Cs2MgGeS4 (space group I-42m) by PBEsol+D3 → heat of formation -1.16 eV atom⁻¹
ordered Mo0.125W0.875 (space group P4/mmm) by GFN1-xTB (tight binding) → volume 17.2 Å³/atom
Mo2S2SeTe, sheet by r2SCAN → theoretical min. direct gap 1.452 eV
TiNb2Cu (space group P4mm) by LDA → electronic DOS in a window of about ±0.2 eV centered on the Fermi energy 0.974 states/eV per atom, mean carrier speed at the Fermi energy 3.299 10⁵ m/s
TiPt2Al (space group P4/mmm) by HISS → bulk elastic modulus 219 GPa
Sc3FeSn (space group Pm-3m) by r2SCAN → volume 21.8 Å³/atom
Hf3Ge2 (space group P4/mbm), -2.4% biaxial strain in the (001) plane by r2SCAN → volume 18.2 Å³/atom
CrOF2 (space group P4/mmm) by LAK (remark: not the ground state) → electronic DOS in a window of about ±0.2 eV centered on the Fermi energy 0.147 states/eV per atom, spin polarization near E_F 100 %, maximum spin magnetic moment on a single atom 2.252 μ_B
ordered CdS0.5Te0.5 (space group Pmc21) by HSE06 → theoretical min. direct gap 1.501 eV
Na4TeO5 (space group I4) by mBJ → effective mass of electrons 0.96 mₑ
Mo2TiSe3Te3 (space group Cm) by r2SCAN+rVV10 → heat of formation -0.63 eV atom⁻¹
LaCuO3 (space group R-3c) by LAK → electronic DOS in a window of about ±0.4 eV centered on the Fermi energy 0.239 states/eV per atom
MgPd4Zn2Ga (space group Cmmm) by r2SCAN → unit-cell edge length a 5.797 Å, unit cell dimension b 17.46 Å, unit cell dimension c 6.850 Å, crystallographic density D_x 9.346 g cm⁻³, ⟨d_NN⟩ 2.650 Å, shortest bond length from Zn to its first coordination sphere 2.652 Å
Ir5Al7 (space group P3m1) by mBEEF → electronic DOS in a window of about ±0.4 eV centered on the Fermi energy 0.494 states/eV per atom
Cs2GeClBr3 (space group Immm) by vdW-DF-C09 → effective mass of electrons 0.20 mₑ
Sr3Al2Ge2 (space group Immm), -2.25% biaxial strain in the (100) plane by OFR2 → electronic DOS in a window of about ±0.2 eV centered on the Fermi energy 0.288 states/eV per atom